{"compound": "Pt2CuAl", "space_group": "P4/mmm, tetragonal", "method": "DFT (PBEsol)", "density of states within about 0.4 eV of the Fermi energy [states/eV per atom]": 0.210}
{"compound": "NiIn3", "space_group": "P42/mnm", "system": "Cd substituting for In (6-fold site), 1 in 24", "method": "r2SCAN meta-GGA", "density of states within about 0.4 eV of the Fermi energy [states/eV per atom]": 0.449}
{"compound": "AgCu7", "space_group": "Fmmm, orthorhombic", "system": "Zn-for-Ag substitution (Zn_Ag), on 1 of 4 sublattice sites", "method": "r²SCAN+SOC", "density of states within about 0.4 eV of the Fermi energy [states/eV per atom]": 0.286}
{"compound": "PdAuAg6", "space_group": "P-6m2, hexagonal", "method": "rMS-RPBEl", "density of states within about 0.4 eV of the Fermi energy [states/eV per atom]": 0.285}